At the r2SCAN meta-GGA level, monoclinic K$_{3}$PuO$_{4}$(OH)$_{2}$·2H$_{2}$O [P2$_{1}$/c] shows an electron effective mass m* of 20.00 m0.
At the r2SCAN+rVV10 shifted to the HSE06 gap level, monoclinic ordered SnTe$_{0.5}$Se$_{1.5}$ [Pm] shows a n(0) of 3.44, an optical dielectric constant of 11.8, an optical constant n at 589 nm of 3.72, a static electronic birefringence of 0.168, an optical anisotropy Δn (589 nm) of 0.115 and a threshold energy for direct absorption of 1 per micrometer of 0.76 eV.
At the r2SCAN meta-GGA level, orthorhombic AgPd$_{2}$(PO$_{4}$)$_{2}$ [Fddd] shows a DOS at E$_{F}$ of 0.37 per eV per atom.
According to r2SCAN meta-GGA, monoclinic Ba$_{2}$AlSn$_{3}$ [Cm] has a maximum ρλ over the transport axes of 41.7 ×10⁻¹⁶ Ω m².